DFT results

We ran MACE-MPA-0+D3(BJ) (machine-learned potential) on CsRb$_2$KAu$_2$Bi$_2$ (space group Pm) and found that its formation enthalpy is -0.39 eV/atom.
We ran DFT (PBEsol) on AgCdI$_3$ (space group C2/m) and found that its formation enthalpy is -0.58 eV/atom.
We ran r2SCAN meta-GGA on NaAuF2 (space group P63/mmc) and found that its formation enthalpy is -1.68 eV/atom.
When Y$_2$In$_2$GaN$_5$ (space group R$\bar{3}$m) is calculated with PET-OMAD-S (machine-learned potential), the formation enthalpy is -0.69 eV/atom.
We ran DFT-LDA on SrNi$_2$Si$_2$N (space group I4/mmm) (remark: doubtful: it includes the strain energy of another functional's geometry) and found that its formation enthalpy is -0.90 eV/atom.
When BaCa$_2$Y (space group P4/mmm) is calculated with DFT-LDA (remark: doubtful: it includes the strain energy of another functional's geometry), the formation enthalpy is 0.14 eV/atom.
We ran PET-MAD-S 1.6 (machine-learned potential) on Sn$_2$GeSi$_5$ (space group Pm) and found that its formation enthalpy is 0.13 eV/atom.
When SrGa$_2$Se$_2$Te$_2$ (space group Cccm) is calculated with r²SCAN+SOC, the formation enthalpy is -1.04 eV/atom.
We ran MS-B86bl on NaInTiF$_6$ (space group P312) and found that its formation enthalpy is -2.81 eV/atom.
We ran HSE06 hybrid DFT on CaZr$_2$Pt$_3$ (space group P4/mmm) (remark: doubtful: it includes the strain energy of another functional's geometry) and found that its formation enthalpy is -1.08 eV/atom.
We ran DFT-LDA on Ca2MnO3 (space group Immm) (remark: doubtful: it includes the strain energy of another functional's geometry) and found that its formation enthalpy is -2.87 eV/atom.
We ran r2SCAN meta-GGA on Ag$_2$PbGeS$_2$Se$_2$ (space group C2) and found that its formation enthalpy is -0.38 eV/atom.